First-principles data

Calculations on BaZn<sub>2</sub>AlSn(100) (space group I4mm) (6.9 Å thick film) with r²SCAN+D3(BJ)+SOC yield a work function φ of 3.6 eV.

Calculations on ScZrS (space group P4/nmm) with HISS yield an average DOS within approximately ±0.4 eV of the Fermi level of 0.541 states/eV per atom.